HISS gives Te on O's site in monoclinic HfO2 (P21/c) (on the O site with 3 Hf neighbours at a mean 2.08 Å, net spin 1 μB at charge +3 and 0 μB at charge +2, in a metastable form at charge +3) (remark: it has rearranged away from the named sites; one charge is never the lowest (negative U); the host also self-traps holes; such values missed their lab check) a photon energy of vertical emission on hole capture at charge +2, if radiative of 1.32 eV and a vertical valence-band-to-defect transition energy, initial charge +3 of 3.46 eV.